Calculated properties

HSE06 run on Al6CuNi2Rh3(001) surface (#12), thickness t = 6.2 Å finished: calculated band gap = 0.00 eV
BLYP run on Cd3BeSeTe3 (#8) (remark: doubtful: it includes the strain energy of another functional's geometry) finished: energy of formation = -0.47 eV per atom
PBEsol run on WRh3 (Pmmn), (001) surface, 14.2 Å film finished: density of states within about 0.2 eV of the Fermi level = 1.006 states/eV per atom
r2SCAN+SOC run on ZrS (P4/nmm), (100) surface, 12.5 Å film finished: density of states within about 0.2 eV of the Fermi level = 0.488 states/eV per atom